Ni4Pt2In2N in P4/mmm, tetragonal / r2SCAN meta-GGA / calculated band gap 0.00 eV
Ti3Os5Ge2(10-17) surface in R-3m, rhombohedral / r2SCAN meta-GGA / surface energy 2.77 J/m2
CsRu4Ga2Sb2 in P4/mmm, tetragonal / DFT (PBEsol) / energy of formation -0.09 eV/atom
Ti2NbAl(112) surface in I4/mmm, tetragonal / r2SCAN meta-GGA / work function 4.57 eV